Q: What does vdW-DF-C09 give for ordered H₂Mg₀.₅Cd₀.₅O₂ in C2/m (remark: doubtful)?
A: The hole mass (harmonic mean over directions) is 1.152 m_e.

Q: What does DFT-PBE give for Al₂InGa₃P₆ in Cm?
A: The hole mass (harmonic mean over directions) is 0.273 m_e.